Formula	Space group	Case	Functional	First inflection of the S K edge with a whole hole [eV]	First peak of the S K edge with a whole hole [eV]	Cross-section at the first peak of the S K edge with a whole hole [Mb]	Tallest peak of the S K edge with a whole hole [eV]
monoclinic Ag2 Cd1 S1 Si1 Te3	#8	element: S, hole: whole	r2SCAN, with a whole hole	2471.0	2473.8	0.151	2473.8
tetragonal Hg2 S1 Se1	#115	element: S, hole: whole	r2SCAN, with a whole hole	2470.1	2471.0	0.175	2471.0
monoclinic Mg1 S7 Y4	#8	element: S, hole: whole	r2SCAN, with a whole hole	2470.8	2476.1	0.127	2476.1